DFT (PBEsol) gives Cs2SeF2Cl4 [I4/mmm] (uniaxially strained by +0.75% along [110]) (remark: without LO-TO splitting) a highest optical phonon frequency at Γ of 449 cm⁻¹.